Sr2(O2)F2 in C2/m, no. 12, K_Sr center | the study of a defect in HSE06 (with r2SCAN+rVV10's lattice and size correction) | defect's acceptor level by HSE06, above the valence-band top 0.98 eV | defect's deepest level by HSE06, from the nearer band edge 0.98 eV
Ag2ZnGeTe4 in I-4, V on Ge's site | the study of a defect in HSE06 (with r2SCAN+rVV10's lattice and size correction) | defect's acceptor level by HSE06, above the valence-band top 0.04 eV | defect's deepest level by HSE06, from the nearer band edge 0.04 eV
C2N2 (cyanogen) in Pbca, no. 61, O_N center | the study of a defect in HSE06 (with r2SCAN+rVV10's lattice and size correction) | defect's acceptor level by HSE06, above the valence-band top 5.39 eV | defect's deepest level by HSE06, from the nearer band edge 2.82 eV | dopant donor level below the conduction-band bottom, by HSE06 3.26 eV
InTa3O9 in P21/m, no. 11, Ge_In center | the study of a defect in HSE06 (with r2SCAN's lattice and size correction) | defect's acceptor level by HSE06, above the valence-band top 2.67 eV | defect's deepest level by HSE06, from the nearer band edge 1.83 eV | Ge's donor level below the conduction-band bottom, by HSE06 1.83 eV
monticellite (calcium magnesium orthosilicate), F_O center | the study of a defect in HSE06 (with r2SCAN's lattice and size correction) | defect's acceptor level by HSE06, above the valence-band top 5.07 eV | defect's deepest level by HSE06, from the nearer band edge 1.47 eV | dopant donor level below the conduction-band bottom, by HSE06 1.47 eV
1T-hafnium disulfide in P-3m1, no. 164, As_Hf center | the study of a defect in HSE06 (with r2SCAN+rVV10's lattice and size correction) | defect's acceptor level by HSE06, above the valence-band top 0.38 eV | defect's deepest level by HSE06, from the nearer band edge 0.38 eV
SrBi2O4 in C2/m, no. 12, F_O center | the study of a defect in HSE06 (with r2SCAN+rVV10's lattice and size correction) | defect's acceptor level by HSE06, above the valence-band top 3.18 eV | defect's deepest level by HSE06, from the nearer band edge 0.60 eV | dopant donor level below the conduction-band bottom, by HSE06 0.60 eV
Zn3WN4 in Pmn21, O on N's site | the study of a defect in HSE06 (with r2SCAN+rVV10's lattice and size correction) | defect's acceptor level by HSE06, above the valence-band top 3.68 eV | defect's deepest level by HSE06, from the nearer band edge 0.77 eV | dopant donor level below the conduction-band bottom, by HSE06 0.77 eV